Simulation summary

bare Mo(110) versus methylated amorphous SiO2 (a model of SiOCH), with 2.8 Si-CH3 and 1.4 OH per nm², initial uptake of Mo(C6H6)2 with no inhibitor, under 10 Pa of precursor; transition-state theory on r2SCAN+rVV10 (no better than guessing on published processes) (remark: this method missed its lab check on sticking probabilities; first steps on ideal surfaces, not a film's selectivity; one patch of a glass that a learned potential made; the slab may have a lower form; this approach missed its lab check on selectivity; uptake on Mo(110) may be too high; uptake on SiOCH may be too low); log10 of the uptake rate ratio of Mo(110) to SiOCH at 150 °C 13.5